First-principles data

Formula & Space group & System & Functional & Result & measured \\
\hline
Ba1 F6 Si1 & R-3m & - & DFT-r2SCAN & net spin moment 0.0 Bohr magnetons per atom & - \\
Mo1 S1 Se1 & R3m & - & HSE06+D3 & calculated minimum direct energy gap 2.22 eV; density 6.49 g/cm^3; energy above the lowest-energy combination of other phases 6 meV/atom & - \\
argutite (GeO$_2$) & - & - & DFT-r2SCAN & enthalpy of formation -1.8 eV atom⁻¹ & formation enthalpy -580.2 kJ/mol (crII, 298.15 K) \\
La2 O10 Si3 Zn1 & P-1 & - & DFT-r2SCAN & optical dielectric constant 3.56; lowest zone-centre optical mode frequency 64 cm^-1; highest Γ-point phonon frequency including LO–TO splitting 1034 cm^-1; average frequency ω$_{avg}$ of the polar lattice vibrations 107 cm^-1 & - \\
Cd1 Pd3 & I4/mmm & - & DFT-r2SCAN & calculated electronic band gap 0.0 eV & - \\
Ca2 H6 Ir1 & Fm-3m & - & DFT-r2SCAN & maximum zone-center phonon frequency without the nonanalytic correction 1837 cm^-1; frequency of the lowest-lying optical mode 163 cm^-1; frequency of H vibrating in phase with its periodic images 1153 cm^-1 & - \\
Bi2O2(TeO3) & Aem2 & - & r²SCAN+rVV10 & DOS effective mass of electrons m$_{de}$ 0.92 mₑ; smallest principal value of the conduction-band effective mass tensor 0.53 mₑ; effective electron mass m$_n$* in the direction of largest mass 2.61 mₑ; energy separation to the next conduction band at the CBM 1.07 eV; hole density-of-states effective mass 1.83 mₑ; hole effective mass in the lightest direction 1.23 mₑ & - \\
LiCdSb & Pnma & - & r²SCAN+rVV10 & density 5.57 g/cm^3; energy above the lowest-energy combination of other phases 78 meV/atom; cohesive energy of the solid 2.29 eV atom⁻¹ & - \\
Ca1 Hg1 K2 & Pbcm & - & r²SCAN+rVV10, for the best-conducting or the mean polarisation & energy of the first plasmon for the polarisation of highest conductivity or averaged over polarisations 3.59 eV & - \\
F2 H1 Li3 Pd1 & P-6m2 & - & DFT-r2SCAN & density 4.01 g/cm^3; cohesive energy of the solid 3.71 eV atom⁻¹; electronic DOS g(E$_F$) 0.072 per eV per atom & - \\
K2UO4 & I4/mmm & - & DFT-HSE06 & calculated electronic band gap 3.9 eV & - \\
Ir2 La3 Rh1 Sn3 & P-62m & element: Ir & DFT-r2SCAN & avg. screening shift (Ir 4f7/2) 0.21 eV & - \\
Li2Sn2O5 & C2/m & - & DFT-r2SCAN & high-frequency dielectric constant ε$_∞$ (r2SCAN) 3.46 & - \\
Ba2 Bi3 & Immm & - & r²SCAN+rVV10, Reuss's bound at 300 K & Reuss bulk modulus K$_R$ at room temperature (r2SCAN) 34.1 GPa & - \\
Li2 Tb1 Tl1 & Fm-3m & temperature: 300 & DFT-r2SCAN & thermopower of the undoped material at room temperature agreed on by both scattering models 0 μV K⁻¹ & - \\
Li1 N1 & R-3m & - & DFT-r2SCAN & net spin moment 0.0 Bohr magnetons per atom & - \\